{"compound": "TaSbN2", "space_group": "R-3m", "system": "(0001) surface, slab: large", "method": "RPBE", "ΔE_HCOO* (RPBE) [eV]": -0.74}